First-principles data

Formula; Case; Theory; Remark; Result
amorphous Hf2Si2O5N2; reaction Si-N + H2O → Si-OH + H-N of one molecule with one Si-N bond, at one 1.69 Å bond picked for a low transition state, with the attacked Si bonded to 3 O and 1 N, and the leaving N to 1 Si and 3 Hf at angles of 95°, 97° and 138° to the bond; PBE0-D3(BJ) on r²SCAN+rVV10 geometries; a learned potential made the glass; "calculated Eg (Γ point, unreacted cell without the molecule) 4.96 eV; calculated supercell band gap at Γ with the unreacted molecule nearby 4.98 eV"
low-density a-InGaZnO4 (ρ = 5.53 g/cm³); O atom (bonded to 1 In and 2 Ga at 1.85 to 2.19 Å), quenched, defect-free, sample ID 5; r²SCAN with semicore states; "such values missed their lab check; a learned potential made the glass"; NQCC C_Q for ¹⁷O 5.30 MHz